Computed values

- K2 Se2 Te1 [Cmc2_1, #36]: HSE06 calculated E_gap 1.28 eV
- Li1 Te4 Y3 [I4/mmm, #139]: r2SCAN+rVV10 calculated E_gap 0.00 eV
- Ga2 S3 [I4_1md, #109], NM calculation: r²SCAN calculated E_gap 3.07 eV [expt.: Ga2 S3 (Cc): band gap = 2.8 eV]
- In2 Mo1 O6 [P4_2/mnm, #136]: a search for surface states (r2SCAN) (remark: may differ on a face or cut of like energy) semilocal-DFT surface bandgap 1.07 eV
- N6 Sc8 Zr1 [R-3, #148]: r2SCAN+rVV10 density ρ 4.19 g/cm³, signed distance to the hull of all other phases (positive above) 31 meV/atom, cohesive energy per atom 6.36 eV per atom, total DOS at the Fermi energy 0.32 per eV per atom
- Ba2 Mo1 O4 [I4/mmm, #139]: HSE06 density ρ 6.63 g/cm³, signed distance to the hull of all other phases (positive above) 1 meV/atom
- Co1 O2 [C2/m, #12]: r2SCAN+U E_form -0.86 eV per atom
- Al1 Ca2 Mg1 [Fm-3m, #225]: r2SCAN+rVV10 E_form -0.17 eV per atom
- Br1 Cl2 Cs1 Hg1 [P4/mmm, #123]: r2SCAN+rVV10 calculated E_gap 0.00 eV
- HfAl [Pnma]: r²SCAN G 58 GPa, E 149 GPa
- LaCu3Ga4O12 [Im-3]: r²SCAN G 114 GPa, E 290 GPa
- Cu1 Ga1 Mg2 Te4 [I-42m, #121]: r2SCAN+rVV10 volume per atom 30.1 Å^3/atom
- Eu1 Pm2 [I4/mmm, #139]: r²SCAN (remark: 4f moments left out) magnetization M 2.41 Bohr magnetons per atom
- (10-1) C2 Li2 O4 surface [P2_1/c, #14]: r²SCAN γ_surf 0.29 J/m2
- Ba1 K2 Mn1 O8 V2 [P-3m1, #164]: r2SCAN+U (remark: the magnetic order is undecided) max. atomic moment 4.23 Bohr magnetons, magnetization 0.28 T, E(lowest non-FM order) − E(FM) 0.0 meV per magnetic atom
- (010) C5 Nb5 Ti1 surface [C2/m, #12]: BEEF-vdW, on RPBE's structures BEEF-vdW hydrogen adsorption energy E_ads -0.64 eV, OH adsorption energy (BEEF-vdW) -1.10 eV, ΔΔE_ads(H − OH) from DFT with BEEF-vdW 0.47 eV